DFT results

MgLaLuSiO6 [R3] was studied in LDA (remark: doubtful: it includes the strain energy of another functional's geometry), where its enthalpy of mixing ΔH_mix from the R-3 end members MgLa2SiO6 and MgLu2SiO6 equals 22.70 meV atom⁻¹.